GGA-PBE gives Hg2CuTi-type AlCoCr2 (110) (8.1 Å thick film) (remark: doubtful) a mean distance to the nearest neighbour of 2.305 Å, a distance between the film's outermost nuclei of 6.632 Å and a shortest distance between two atoms of 2.181 Å.
GGA-PBEsol predicts that FeSi-type osmium monosilicide (001) (7.1 Å thick film) has a mean distance to the nearest neighbour of 2.385 Å, a distance between the film's outermost nuclei of 5.508 Å and a shortest distance between two atoms of 2.334 Å.
LDA gives CdISb3Zn (010) in Cc (15.0 Å thick film) a mean distance to the nearest neighbour of 2.695 Å, a distance between the film's outermost nuclei of 14.38 Å and a shortest distance between two atoms of 2.568 Å.
GGA-PBEsol gives cubic cadmium telluride (110) (16.1 Å thick film) a mean distance to the nearest neighbour of 2.782 Å, a distance between the film's outermost nuclei of 14.20 Å and a shortest distance between two atoms of 2.755 Å.
GGA-PBEsol predicts that wurtzite beryllia (11-20) (5.4 Å thick film) has a mean distance to the nearest neighbour of 1.560 Å, a distance between the film's outermost nuclei of 3.989 Å and a shortest distance between two atoms of 1.524 Å.
GGA-PBEsol predicts that C49 hafnium disilicide (100) in Cmcm (9.1 Å thick film) has a mean distance to the nearest neighbour of 2.523 Å, a distance between the film's outermost nuclei of 7.639 Å and a shortest distance between two atoms of 2.354 Å.
GGA-PBEsol predicts that magnesium metasilicate (100) in C2/m (15.5 Å thick film) has a mean distance to the nearest neighbour of 1.774 Å, a distance between the film's outermost nuclei of 14.41 Å and a shortest distance between two atoms of 1.622 Å.
GGA-PBEsol gives the (11-20) surface of TiNbCN in R3m (7.6 Å film) a mean distance to the nearest neighbour of 2.061 Å, a distance between the film's outermost nuclei of 6.171 Å and a shortest distance between two atoms of 1.972 Å.
GGA-PBE predicts that AuPdSn2 (11-20) in P-3m1 (8.5 Å thick film) has a mean distance to the nearest neighbour of 2.747 Å, a distance between the film's outermost nuclei of 6.364 Å and a shortest distance between two atoms of 2.682 Å.
PBE+D3(BJ) predicts that a sheet of InGaSe2 in P63mc (2 layers) has a mean distance to the nearest neighbour of 2.573 Å, a height between the outermost atoms of 13.34 Å and a mean spacing of the layers of 8.212 Å.
GGA-PBE predicts that a (111)-oriented film of nickel diarsenide (approx. thickness 10 Å, P instead of the outermost As) has a mean distance to the nearest neighbour of 2.488 Å, a height between the outermost atoms of 7.791 Å and a distance from a replaced site to the nearest atom of the rest of the film of 2.464 Å.
GGA-PBEsol predicts that Cd2MgTe3 (010) in Imm2 (13.7 Å thick film) has a mean distance to the nearest neighbour of 2.773 Å, a distance between the film's outermost nuclei of 11.86 Å and a shortest distance between two atoms of 2.757 Å.
GGA-PBE gives a free-standing 2D crystal of Mo3S8W a mean distance to the nearest neighbour of 2.412 Å, a height between the outermost atoms of 3.131 Å, a lattice constant a of 6.369 Å, a mean distance from W to its 6 nearest neighbours of 2.414 Å and a mean distance from Mo to its 6 nearest neighbours of 2.415 Å.
GGA-PBEsol gives CoFe (010) in Cmmm (8.0 Å thick film) a mean distance to the nearest neighbour of 2.379 Å, a distance between the film's outermost nuclei of 6.092 Å and a shortest distance between two atoms of 2.342 Å.
GGA-PBEsol gives the (11-20) surface of MgBC in P-6m2 (7.1 Å film) a mean distance to the nearest neighbour of 1.860 Å, a distance between the film's outermost nuclei of 6.856 Å and a shortest distance between two atoms of 1.535 Å.
LDA gives titanium sesquioxide (0001) in R-3c (9.2 Å thick film) a mean distance to the nearest neighbour of 1.911 Å, a distance between the film's outermost nuclei of 7.896 Å and a shortest distance between two atoms of 1.807 Å.
LDA predicts that MgO3Zn2 (100) in C2/m (13.4 Å thick film) has a mean distance to the nearest neighbour of 2.043 Å, a distance between the film's outermost nuclei of 11.85 Å and a shortest distance between two atoms of 1.990 Å.
GGA-PBEsol gives a (11-20)-oriented film of CoNiPd (approx. thickness 8 Å, Pt instead of the outermost Pd) a mean distance to the nearest neighbour of 2.404 Å, a height between the outermost atoms of 6.655 Å and a distance from a replaced site to the nearest atom of the rest of the film of 2.581 Å.
GGA-PBEsol gives CoSiV (010) in Pnma (7.0 Å thick film) a mean distance to the nearest neighbour of 2.280 Å, a distance between the film's outermost nuclei of 5.737 Å and a shortest distance between two atoms of 2.198 Å.
GGA-PBE gives the (11-20) surface of Hf2Zr2N3 in R3m (8.1 Å film) a mean distance to the nearest neighbour of 2.144 Å, a distance between the film's outermost nuclei of 6.441 Å and a shortest distance between two atoms of 2.039 Å.
GGA-PBEsol gives Cr2SbTe (11-20) in P-6m2 (8.0 Å thick film) a mean distance to the nearest neighbour of 2.666 Å, a distance between the film's outermost nuclei of 6.417 Å and a shortest distance between two atoms of 2.633 Å.
GGA-PBE predicts that a (001)-oriented film of AgAu4 (slab thickness ca. 7 Å, Miller indices {110} referred to the underlying cubic lattice) (remark: doubtful) has a mean distance to the nearest neighbour of 2.847 Å.
r²SCAN gives the (11-20) surface of AlInO3 in R3c (10.3 Å film) a mean distance to the nearest neighbour of 1.908 Å, a distance between the film's outermost nuclei of 9.531 Å and a shortest distance between two atoms of 1.802 Å.
GGA-PBEsol gives the (001) surface of rock-salt ZrN in Fm-3m (15.9 Å film) a mean distance to the nearest neighbour of 2.243 Å, a distance between the film's outermost nuclei of 13.79 Å and a shortest distance between two atoms of 2.160 Å.